First-principles data

r²SCAN predicts that Ti2PdGe2 (space group C2/m) has an abs. cross section per particle volume (small sphere in water, 400–700 nm) of 15 μm²/μm³ and an abs. cross section per particle volume (small sphere in water, 700–1350 nm) of 5.2 μm²/μm³. r²SCAN predicts that orthorhombic AuCu2Ni (space group No. 47) has an abs. cross section per particle volume (small sphere in water, 400–700 nm) of 19 μm²/μm³ and an abs. cross section per particle volume (small sphere in water, 700–1350 nm) of 4.1 μm²/μm³. r²SCAN gives orthorhombic HfTe (space group No. 62) an abs. cross section per particle volume (small sphere in water, 400–700 nm) of 12 μm²/μm³ and an abs. cross section per particle volume (small sphere in water, 700–1350 nm) of 5.0 μm²/μm³. r²SCAN predicts that tetragonal InCu2SrS4 (space group No. 121) has an abs. cross section per particle volume (small sphere in water, 400–700 nm) of 6.6 μm²/μm³ and an abs. cross section per particle volume (small sphere in water, 700–1350 nm) of 3.5 μm²/μm³. r²SCAN gives tetragonal ZnPtZr6 (space group No. 139) an abs. cross section per particle volume (small sphere in water, 400–700 nm) of 17 μm²/μm³ and an abs. cross section per particle volume (small sphere in water, 700–1350 nm) of 3.7 μm²/μm³. r²SCAN+rVV10 predicts that La2IrCl (space group R-3m) has an abs. cross section per particle volume (small sphere in water, 400–700 nm) of 11 μm²/μm³ and an abs. cross section per particle volume (small sphere in water, 700–1350 nm) of 11 μm²/μm³. r²SCAN gives orthorhombic Pt2YSi2 (space group No. 69) an abs. cross section per particle volume (small sphere in water, 400–700 nm) of 20 μm²/μm³ and an abs. cross section per particle volume (small sphere in water, 700–1350 nm) of 5.6 μm²/μm³. r²SCAN predicts that monoclinic La6CS5 (space group No. 12) has an abs. cross section per particle volume (small sphere in water, 400–700 nm) of 18 μm²/μm³ and an abs. cross section per particle volume (small sphere in water, 700–1350 nm) of 28 μm²/μm³. r²SCAN gives hexagonal Ti2ZrB6 (space group No. 191) an abs. cross section per particle volume (small sphere in water, 400–700 nm) of 15 μm²/μm³ and an abs. cross section per particle volume (small sphere in water, 700–1350 nm) of 4.4 μm²/μm³. r²SCAN gives MgHfAu4 (space group C2/m) an abs. cross section per particle volume (small sphere in water, 400–700 nm) of 16 μm²/μm³ and an abs. cross section per particle volume (small sphere in water, 700–1350 nm) of 6.9 μm²/μm³. r²SCAN gives tetragonal AlGa2ZnY (space group No. 119) an abs. cross section per particle volume (small sphere in water, 400–700 nm) of 12 μm²/μm³ and an abs. cross section per particle volume (small sphere in water, 700–1350 nm) of 4.6 μm²/μm³. r²SCAN gives SrPdAl3 (space group Cmcm) an abs. cross section per particle volume (small sphere in water, 400–700 nm) of 21 μm²/μm³ and an abs. cross section per particle volume (small sphere in water, 700–1350 nm) of 4.9 μm²/μm³.